Calculated properties

Task: estimate the DFT-PBE result for AgNaK4Cl6 (space group Cmmm) (+3.38% [010]/[001] shear strain) (remark: doubtful: the differences between the cells may be largely numerical noise or rounding).
Answer: hole mass (harmonic mean over directions) 1.944 m_e

Task: estimate the rSCAN result for ordered In0.5Al0.5P0.5As0.5 (space group Pmm2) (+1.5% [100]/[001] shear strain).
Answer: hole mass (harmonic mean over directions) 0.228 m_e, energy relative to the unstrained cell 0.866 meV/atom and shear stress 0.769 GPa

Q: What does DFT (LDA) give for strontium carbide-II (uniaxial strain ε = -1% along [001])?
A: The hole mass (harmonic mean over directions) is 2.957 m_e.

Q: What does DFT-PBE give for lanthanum yttrium oxide (space group P3m1) (uniaxial strain ε = +1.5% along [0001]) (remark: doubtful)?
A: The hole mass (harmonic mean over directions) is 1.171 m_e.

Task: estimate the DFT (r2SCAN) result for AlInS3 (space group P63/mmc).
Answer: hole mass (harmonic mean over directions) 0.883 m_e

Task: estimate the DFT-PBE result for Al4ScBN6 (space group Cm) (at p = 3 GPa) (remark: doubtful).
Answer: hole mass (harmonic mean over directions) 1.808 m_e

Q: What does vdW-DF-C09 give for ZrSnSr2O6 (space group Amm2) (at p = 8 GPa) (remark: doubtful)?
A: The hole mass (harmonic mean over directions) is 1.270 m_e.

Q: What does DFT-PBEsol give for alpha-silicon nitride (space group P31c) (under biaxial strain of -1.5% in the (11-20) plane) (remark: doubtful)?
A: The hole mass (harmonic mean over directions) is 1.317 m_e.

Task: estimate the DFT (LDA) result for GaSc3O6 (space group R3) (uniaxial strain ε = +2.4% along [1-100]) (remark: doubtful).
Answer: hole mass (harmonic mean over directions) 1.276 m_e

Q: What does DFT-PBE give for ordered Zr0.25Ti0.75O2 (space group P-4m2) (at p = 12 GPa) (remark: doubtful)?
A: The hole mass (harmonic mean over directions) is 1.725 m_e.

Q: What does PBE+D3 give for ordered In0.75Ga0.25Se (space group Cm)?
A: The hole mass (harmonic mean over directions) is 0.121 m_e.

Task: estimate the rev-vdW-DF2 result for Ti4LaCa2NaO12 (space group P-42m) (under biaxial strain of +0.8% in the (100) plane).
Answer: hole mass (harmonic mean over directions) 1.865 m_e